{"compound": "SnZrS2Se2", "space_group": "#10", "method": "PBE+D3(BJ)", "V/N [Å³/atom]": 23.8}